Q: What does DFT-HSE06 give for RaPb2As2 in R-3m?
A: The calculated lowest direct bandgap is 0.19 eV, the calculated Eg (with SOC) is 0.06 eV and the calculated lowest direct bandgap including spin-orbit interaction is 0.06 eV.

Task: estimate the DFT-r2SCAN result for ZrCuGa in P63/mmc.
Answer: plasma frequency 3.18 eV, rms electron group velocity at EF 5.40 ×10⁵ m/s, ρλ 27.8 ×10⁻¹⁶ Ω m², minimum plasma frequency 2.86 eV, maximum plasma frequency 3.33 eV and resistivity scaling figure of merit ρλ for the best axis 25.6 ×10⁻¹⁶ Ω m²